Simulation summary

Sn2O(C4O4)·H2O (space group C2/m, No. 12) was studied in r2SCAN+rVV10, where its electrons per atom (filled shells, Sn 5s) equals 1.7, its band centre from the valence band top (filled shells, Sn 5s) equals -4.19 eV, its electrons per atom (filled shells, Sn 5p) equals 1.1, its band centre from the valence band top (filled shells, Sn 5p) equals -3.70 eV, its electrons per atom (filled shells, H 1s) equals 0.4 and its band centre from the valence band top (filled shells, H 1s) equals -9.05 eV.

VMn4Ga (space group C2/m, No. 12) was studied in r2SCAN, where its electrons per atom (filled shells, Ga 4p) equals 3.0 and its band centre from the Fermi level (filled shells, Ga 4p) equals -3.44 eV.